DFT results

mercuric bromoiodide (HgIBr) in #36 by r²SCAN+rVV10 => energy above hull 6 meV/atom, cohesive energy 1.66 eV/atom, density 6.32 g/cm³, formation energy with spin-orbit coupling -0.426 eV/atom